DFT results

Cd7S6Se (R3m) was studied in r2SCAN meta-GGA, where its lowest optical phonon at the zone centre (negative if imaginary) equals 21.22 cm⁻¹, its mean lattice thermal conductivity at 300 K equals 8.029 W/(m K), its lattice thermal conductivity across the c axis at 300 K equals 8.355 W/(m K) and its mean lattice thermal conductivity at 300 K with a single isotope of each element equals 8.297 W/(m K).
Within DFT (PBEsol), Cd3S2Se (No. 15) is found to have a lowest optical phonon at the zone centre (negative if imaginary) of 23.29 cm⁻¹.
Mg2O3Sr (No. 164) was studied in DFT-LDA, where its lowest optical phonon at the zone centre (negative if imaginary) equals 137.4 cm⁻¹.
MgScCu4 (F-43m) (+1% uniaxial strain along [111]) was studied in SevenNet-l3i5 (machine-learned potential), where its lowest optical phonon at the zone centre (negative if imaginary) equals 89.90 cm⁻¹.
Within PET-MAD-S 1.6 (machine-learned potential), Hf2Si (I4/mcm) is found to have a lowest optical phonon at the zone centre (negative if imaginary) of 103.7 cm⁻¹.
Within r2SCAN meta-GGA, Si7Sn (No. 25) (at 1 GPa) is found to have a lowest optical phonon at the zone centre (negative if imaginary) of 86.17 cm⁻¹, a mean lattice thermal conductivity at 300 K of 45.64 W/(m K) and a mean lattice thermal conductivity at 300 K with a single isotope of each element of 49.54 W/(m K).
CuInPd2 (No. 123) was studied in HSE06 hybrid DFT, where its lowest optical phonon at the zone centre (negative if imaginary) equals 111.8 cm⁻¹.
Se2Te (No. 12) (+1% uniaxial strain along [001]) was studied in optB88-vdW, where its lowest optical phonon at the zone centre (negative if imaginary) equals -69.39 cm⁻¹.